We ran HSE12s on LuScMn4C4 in F222 (remark: doubtful: the cell and its end members may not have kept one structure) and found that its ΔH_mix relative to ScMn2C2 (Fddd) and LuMn2C2 (Fddd) is 3.389 meV/atom.